Simulation summary

Formula & Symmetry & Functional & Result \\
\hline
YAlGe & I4/mmm & r2SCAN & unscreened Drude plasma energy 4.29 eV; lowest plasmon energy ħω_pl 15.56 eV; total solar absorptance of an opaque surface 46 %; T$_{vis}$ of a 10 nm film 25 %; hyperbolic window width 0.00 eV; average interband ε₂ between 800 and 2500 nm 24 \\
intermetallic Hf$_5$Nb & P$\bar{6}$2m & r2SCAN & unscreened Drude plasma energy 3.30 eV; minimum Drude plasma frequency over polarization directions 3.09 eV; lowest plasmon energy ħω_pl 9.45 eV; total solar absorptance of an opaque surface 40 %; T$_{vis}$ of a 10 nm film 16 %; hyperbolic window width 0.00 eV \\
intermetallic Ca$_3$Pt$_4$In$_7$ & C2/m & r2SCAN & unscreened Drude plasma energy 3.90 eV; minimum Drude plasma frequency over polarization directions 3.17 eV; lowest plasmon energy ħω_pl 11.89 eV; plasmonic quality factor −ε$_1$/ε$_2$ at 633 nm 0.76; total solar absorptance of an opaque surface 32 %; T$_{vis}$ of a 10 nm film 29 % \\
intermetallic Ta$_3$Nb$_2$Au & P4/mmm & r2SCAN & unscreened Drude plasma energy 5.26 eV; minimum Drude plasma frequency over polarization directions 3.89 eV; lowest plasmon energy ħω_pl 20.17 eV; plasmonic quality factor −ε$_1$/ε$_2$ at 633 nm 0.42; total solar absorptance of an opaque surface 35 %; T$_{vis}$ of a 10 nm film 27 % \\
intermetallic Pd$_2$Bi$_3$ & R$\bar{3}$c & r²SCAN+rVV10 & unscreened Drude plasma energy 4.49 eV; minimum Drude plasma frequency over polarization directions 4.39 eV; lowest plasmon energy ħω_pl 13.91 eV; plasmonic quality factor −ε$_1$/ε$_2$ at 633 nm 0.97; total solar absorptance of an opaque surface 26 %; T$_{vis}$ of a 10 nm film 23 % \\
Pt8Cu2In & C2/m & r2SCAN & unscreened Drude plasma energy 3.36 eV; minimum Drude plasma frequency over polarization directions 3.19 eV; plasmonic quality factor −ε$_1$/ε$_2$ at 633 nm 0.53; total solar absorptance of an opaque surface 31 %; T$_{vis}$ of a 10 nm film 17 %; hyperbolic window width 0.00 eV \\
intermetallic ZnSn$_4$ & I4/mmm & r2SCAN & unscreened Drude plasma energy 8.94 eV; minimum Drude plasma frequency over polarization directions 8.70 eV; lowest plasmon energy ħω_pl 13.35 eV; plasmonic quality factor −ε$_1$/ε$_2$ at 633 nm 2.9; total solar absorptance of an opaque surface 12 %; T$_{vis}$ of a 10 nm film 23 % \\
intermetallic SrMgPt & Pnma & r2SCAN & unscreened Drude plasma energy 3.79 eV; minimum Drude plasma frequency over polarization directions 3.52 eV; lowest plasmon energy ħω_pl 6.89 eV; plasmonic quality factor −ε$_1$/ε$_2$ at 633 nm 0.47; total solar absorptance of an opaque surface 41 %; T$_{vis}$ of a 10 nm film 34 % \\
La$_2$Pd$_4$AgAs$_3$ (lanthanum palladium silver arsenide) & P$\bar{4}$m2 & r2SCAN & unscreened Drude plasma energy 3.43 eV; minimum Drude plasma frequency over polarization directions 2.30 eV; lowest plasmon energy ħω_pl 12.86 eV; total solar absorptance of an opaque surface 50 %; T$_{vis}$ of a 10 nm film 33 %; hyperbolic window width 0.00 eV \\
Ca3Ga4Al7 & C2/m & r2SCAN & unscreened Drude plasma energy 3.77 eV; minimum Drude plasma frequency over polarization directions 3.24 eV; lowest plasmon energy ħω_pl 13.87 eV; plasmonic quality factor −ε$_1$/ε$_2$ at 633 nm 0.04; total solar absorptance of an opaque surface 34 %; T$_{vis}$ of a 10 nm film 14 % \\
intermetallic ScIr$_2$Al & Fm$\bar{3}$m & r2SCAN & unscreened Drude plasma energy 1.67 eV; lowest plasmon energy ħω_pl 17.86 eV; plasmonic quality factor −ε$_1$/ε$_2$ at 633 nm 0.05; total solar absorptance of an opaque surface 44 %; T$_{vis}$ of a 10 nm film 22 %; average interband ε₂ between 800 and 2500 nm 39 \\
intermetallic PdGaAl$_4$ & I4$_1$/amd & r2SCAN & unscreened Drude plasma energy 5.56 eV; minimum Drude plasma frequency over polarization directions 5.41 eV; lowest plasmon energy ħω_pl 15.58 eV; total solar absorptance of an opaque surface 41 %; T$_{vis}$ of a 10 nm film 15 %; hyperbolic window width 0.00 eV \\